With HSE06 hybrid DFT, we obtain for tantalum replacing zirconium (Ta_Zr) in baddeleyite (ZrO2) (charge 0, spin 1/2, about C1 symmetry, nucleus: O with 1 Ta at 2.01 Å and 2 Zr at 2.10 to 2.16 Å, 2.01 Å from the atom with the most spin) a spin-up minus spin-down p occupation in the atom's PAW sphere of -0.003 electrons.
Calculations on an isolated W adatom on the single-layer Cu0.75W0.25/Cu(100) surface alloy with r2SCAN+rVV10 (remark: this method missed its lab check on metal adatoms; the adatom is metastable, as it's lower once it enters or rearranges the surface; the adatom is partly embedded, or the surface buckles under it; the added element's arrangement is assumed) yield a ΔE_ads from the free atom (negative = exothermic) of -6.463 eV.
With HSE06 hybrid DFT, we obtain for the manganese interstitial (Mn_i) in GaP (remark: a lower state may be missing; this method missed its lab check) a most positive stable charge of 2 e and a lowest stable charge state of 0.00 e.
Calculations on Y,Gd-codoped polar orthorhombic (Pca2_1) ZrO2 with Y on 3.12% and Gd on 3.12% of the cation sites and compensating vacancies on 1.56% of the O sites (zero stress, single Zr30YGdO63 SQS, homogeneous polarization switching via Pbcm, O ions crossing the cation planes) with DFT (PBEsol) (remark: the same calculation in r2SCAN+rVV10 missed its lab check; real films switch at far lower fields) yield an intrinsic coercive field for forward switching, from the steepest slope of the energy path of 15.5 MV/cm and an intrinsic coercive field from max. dE/dP along the path, backward switching of 14.7 MV/cm.
With harmonic transition-state theory on RPBE//rev-vdW-DF2, we obtain for the reaction Ru(tmm)(CO)3* → Ru(CH2C(CH)CH2)(CO)3* + H* on Al/Ru-terminated RuAl(110) (tmm: trimethylenemethane) (remark: a ligand is bound by another atom than usual) a log10 of the reverse rate coefficient in s⁻¹ per surface site at 300 °C, for unit coverages of the reacting species of 1.3.
Calculations on a Zn atom (bonded to 5 O; to 4 O without the defect; 2.53 Å from the defect) at interstitial H (charge -1; as a hydroxyl; nearest metals Ga at 2.5 Å, Zn at 2.5 Å, Zn at 2.5 Å, Ga at 3.0 Å and Ga at 3.0 Å) in gallium zinc oxide (amorphous, 2 Ga per 1 Zn) with r2SCAN meta-GGA (remark: not checked against measurements; a learned potential made the glass; metals trap two of the electrons; includes a lasting rearrangement of the glass; without the cell's charged background, about 0.2 eV higher per unit of positive charge; with the core hole its sign may differ) yield a Zn 1s binding energy shift in the initial-state approximation, relative to the Zn mean in the pristine film of -0.16 eV and an initial-state ΔBE(Zn 1s) vs. the same atom without the defect of -0.41 eV.
With r2SCAN meta-GGA, we obtain for the 84 O atoms in amorphous Ga-Zn oxide (Ga:Zn = 1:2) (defect-free, quenched sample 7) (remark: not checked against measurements; a learned potential made the glass) a standard deviation of the initial-state O 1s core-level shift across atoms of 0.41 eV, a most negative O 1s core-level binding-energy shift from the average (initial-state approximation) of -0.96 eV and a maximum ΔEB(O 1s) (initial-state, relative to the atoms' mean) of 1.23 eV.
With DFT (PBEsol), we obtain for Au/Rh(100), single adatom at a close-packed step a total-energy difference, adatom at the base of the step minus adatom on the terrace of -0.298 eV.